Simulation summary

Compound & Symmetry & Case & Functional & Remark & Isotropic hyperfine parameter a for ²⁷Al [MHz] & Axial part b of the aluminum-27 hyperfine interaction (A∥ = A_iso + 2b) [MHz] \\
\hline
wurtzite AlN & P63mc & Ca on Al's site, charge 0, spin 1/2, about Cs symmetry, nucleus: Al with 4 N at 1.88 to 1.90 Å, 3.27 Å from the atom with the most spin & HSE06 & the isotropic part lacks core polarization & 0.47 & 0.69 \\